Compound	Space group	System	Theory	Result
Tl2HgSiTe4	I-42m	(001) surface, 17.5 Å film	r2SCAN meta-GGA	theoretical energy gap 0.00 eV
AlB2-type B2Y	-	(10-11) slab, thickness t = 15.9 Å	SG4	density of states N(E) averaged over approximately E_F ± 0.2 eV 0.326 states/eV per atom
Mg4MnSTe4	No. 82	-	PBEsol+DMFT	theoretical energy gap 2.58 eV
Cl5Cs2Tl3	No. 12	(010) slab, thickness t = 9.1 Å	r2SCAN meta-GGA	electron affinity 1.14 eV